Simulation summary

[r²SCAN] cubic Sr2HoTaO6 [Fm-3m, no. 225]: formation enthalpy = -3.43 eV per atom
[r²SCAN] monoclinic LaCo8Si5 [Cm, no. 8], without spin polarization: formation enthalpy = -0.37 eV per atom
[r²SCAN] monoclinic Fe2CoAl4 [C2/m, no. 12]: formation enthalpy = -0.18 eV per atom
[r²SCAN] tetragonal Ta4N5 [I4/m, no. 87]: formation enthalpy = -1.27 eV per atom
[r²SCAN] Sc5ZrN4 [C2/m]: formation enthalpy = -1.71 eV per atom
[r²SCAN] LaHf3N4 [P63/mmc]: formation enthalpy = -1.85 eV per atom
[r2SCAN+rVV10] tetragonal In4AsP3 [I-42m, no. 121]: formation enthalpy = -0.35 eV per atom
[r2SCAN+rVV10] orthorhombic AgCd2InS4 [Pmn2_1, no. 31]: formation enthalpy = -0.67 eV per atom
[r2SCAN+rVV10] BiTeSe3 [P21/m]: formation enthalpy = -0.10 eV per atom
[r2SCANh] monoclinic Cu8In7VSe8S8 [C2, no. 5]: formation enthalpy = -0.67 eV per atom
[r²SCAN] La32N31Se [Pm-3m]: formation enthalpy = -1.54 eV per atom
[r²SCAN] monoclinic CoNi3Si4 [Pm, no. 6]: formation enthalpy = -0.47 eV per atom
[r²SCAN] monoclinic Sr4Cu2O7 [C2/m, no. 12]: formation enthalpy = -2.06 eV per atom
[r2SCAN+rVV10] monoclinic MgCd2Se3 [Cc, no. 9]: formation enthalpy = -0.97 eV per atom
[r²SCAN] rhombohedral La2GeS [R-3m, no. 166]: formation enthalpy = -1.71 eV per atom
[GGA-PBEsol] Zr2Al3C4 [P63/mmc]: formation enthalpy = -0.51 eV per atom